Computed values

| crystal | case | method | remark | result |
|---|---|---|---|---|
| 2H-tungsten(IV) selenide | Fe in an interstitial position (Feᵢ) | r2SCAN+rVV10 with HSE06 band edges | a lower state may be missing; less sure for a partly filled d or f shell | donor level (+1/0) above Ev 1.03 eV; donor level (+1/0) below Ec 0.47 eV; acceptor level (0/−1) above Ev 1.36 eV; acceptor level (0/−1) below Ec 0.15 eV |
| titanium-doped HfO₂ in the polar Pca2_1 phase, Ti on 6.25% of cation sites | clamped to the polar phase's (111) plane at -1% biaxial strain, in its own lowest orientation, one quasi-random Hf30Ti2O64 cell | HSE06 on r2SCAN+rVV10 geometries | not checked against measurements | computed bandgap (counting any defect levels) 4.7 eV |
| CH₃CH₂CH₃ adsorbed on the Co/Si termination of CoSi(100) | - | detailed balance with unit sticking on r2SCAN+rVV10//rev-vdW-DF2 | the same calculation in rev-vdW-DF2 missed its lab check on binding energies; the slab's lower magnetic state isn't used | log10 of the thermal desorption rate constant k_des in s⁻¹ at 200 °C 9.7; log10 of the thermal desorption rate constant k_des in s⁻¹ at 300 °C 10.6; log10 of the thermal desorption rate constant k_des in s⁻¹ at 400 °C 11.2 |
| H atom transfer from adsorbed NH₂ to the Si-terminated TaSi₂(10-12) surface, leaving NH* | - | harmonic transition-state theory on r2SCAN+rVV10//rev-vdW-DF2 | the same calculation in rev-vdW-DF2 missed its lab check on barriers; the surface itself rearranges | log10 kf(200 °C) in s⁻¹ -0.6; log10 kf(300 °C) in s⁻¹ 1.8; log10 kf(400 °C) in s⁻¹ 3.5; lg(k_rev/s⁻¹) at 300 °C, site-normalised, unit coverages -1.2 |